Simulation summary

SrNi$_2$Cu$_3$ (#191)
functional: r2SCAN
DOS at E$_F$: 0.44 per eV per atom

Ti$_5$NbZn$_2$ (#139)
functional: r2SCAN
DOS at E$_F$: 1.09 per eV per atom

Pd$_{12}$Au$_3$Ge (#123)
functional: r2SCAN
DOS at E$_F$: 0.96 per eV per atom

Ca$_2$Zn$_4$Ga$_3$Sn (#115)
functional: r2SCAN
DOS at E$_F$: 0.29 per eV per atom

Mg$_3$Au$_2$Zn$_4$ (#12)
functional: r2SCAN
DOS at E$_F$: 0.32 per eV per atom

AgCrUS$_4$ (#74)
functional: r2SCAN
DOS at E$_F$: 0.057 per eV per atom

HfCuAl (Amm2)
functional: r2SCAN
DOS at E$_F$: 0.55 per eV per atom

SrHfSb$_2$ (#166)
functional: r²SCAN+rVV10
DOS at E$_F$: 0.17 per eV per atom